First-principles data

With BEEF-vdW, we obtain for FeCl₃ (iron chloride) (P1) a largest spin moment on one atom of 3.657 μB. Experimentally, FeCl3 (R-3) has an ordered moment of 4.3 μB (for Fe, 4.2 K).
Calculations on the Si(N) defect (next to 2 Ga and 2 In) in In₂Ga₂AlN₅ (indium gallium aluminum nitride) (Cm) (1 out of 25) with RS-DDH yield a calculated widest gap near the Fermi level of 1.168 eV, a calculated gap between filled and empty levels of 1.168 eV, a net spin moment of the cell of 1 μB and a largest spin moment on one atom of 0.210 μB.
Calculations on the Cd(Au) defect in MgScPtAu intermetallic (F-43m) (1 out of 16) with r²SCAN+D3(BJ)-ATM yield a substitution energy of 0.91 eV.
Calculations on a (001) surface slab of HfNb₆Mo₂ intermetallic (slab thickness of about 9 Å, indexed in the ordered cell, Nb atoms nearest the surface replaced with Ti) with HSEsol+SOC yield a calculated band gap of 0.00 eV.
With HSE06, we obtain for the (100) surface of BaLaNiRuO6 (I-4) (5.5 Å film) a mean distance to the nearest neighbour of 1.988 Å, a distance between the film's outermost nuclei of 4.864 Å and a shortest distance between two atoms of 1.845 Å.
With HSE06, we obtain for the Zn(In) defect in Pd₇In intermetallic (Fm-3m) (1 out of 4) a substitution energy of 0.74 eV.
Calculations on CsErS2 (R-3m) with TASK yield a net magnetic moment of 0.75 μB/atom.
Calculations on the neutral Va(As) defect (next to 4 Ga) in Ga₄BAs₅ (I-4) (40-site supercell, all Δμ = 0 relative to the elemental phases) with rVV10 (remark: doubtful: it includes the strain energy of another functional's geometry) yield a formation energy of 2.09 eV.
With r²SCAN+D3(BJ), we obtain for the neutral Hᵢ defect in BaTiN₂ (barium titanium nitride) (P4/nmm) (32-atom host supercell) (remark: doubtful) a net spin moment of the cell of 0.185 μB and a largest spin moment on one atom of 0.023 μB.
Calculations on VSe₅ (vanadium selenide) (Cmcm) with MS-B86bl yield a calculated band gap of 0.00 eV.
With HSE06, we obtain for the Al(Sn) defect in SnGe₄ (tin germanide) (C2/m) (1 out of 6) a density of states within about 0.4 eV of the Fermi level of 0.057 states/eV per atom.
Calculations on Pb₃CdTe₄ (lead cadmium telluride) (R-3m) with r²SCAN yield a lattice constant a of 4.540 Å, a lattice constant c of 44.45 Å, a density of 7.814 g/cm³, a mean distance to the nearest neighbour of 3.187 Å and a shortest distance between two atoms of 3.090 Å.